First-principles data

W (Im-3m), (111) surface, 10.0 Å film
functional: r²SCAN+rVV10
remark: doubtful: it includes the strain energy of another functional's geometry
surface energy σ: 4.16 J/m^2
lab value: W (Im-3m): mean surface energy 2.9 J/m² (crystal-vapour)

low cristobalite (silicon dioxide), (001) face, t_film = 7.0 Å
functional: r²SCAN
remark: doubtful: it includes the strain energy of another functional's geometry
surface energy σ: 2.18 J/m^2
lab value: SiO2 (phase not stated): mean surface energy 0.2577 J/m² (powder, filler surface in air, sum of dispersion and polar components, gravimetric wetting measurement)

cassiterite (stannic oxide), (100) face, t_film = 9.5 Å
functional: GGA-PBEsol
surface energy σ: 1.29 J/m^2

B2 AlRu, (110) face, t_film = 10.6 Å
functional: MACE-MPA-0 (machine-learned potential)
surface energy σ: 2.30 J/m^2